Calculated properties

r2SCAN meta-GGA predicts that Al on the Nb site in B-Nb2O5 (C2/c) has an Al displacement from the ideal lattice site, charge state 0 of 0.24 Å.